Simulation summary

| formula | case | method | remark | O 1s BE (vs. E_vac of the adsorbate-free surface, one-point calibration to experiment) [eV] | O 1s relative binding energy (substrate line set to zero) [eV] |
|---|---|---|---|---|---|
| silanol-terminated SiO2 (α-cristobalite, (101) face) with 4.9 single ≡Si–OH sites per nm² | O atom (in C8H19MoN2O; bonded to H and Mo; accepting an H bond from O) of the adsorbed product of the step O-Mo(NtBu)2(NMe2)* + H2O → O-Mo(NtBu)2(OH)* + HNMe2 (earlier: Mo(NtBu)2(NMe2)2 binds at O-H and loses NMe2 as HNMe2), surface coverage 0.61 nm⁻² | PBEsol ΔSCF on r²SCAN+rVV10 geometries | its lab check passed, but had no case like this; the product may have lower forms | 537.76 | -0.18 |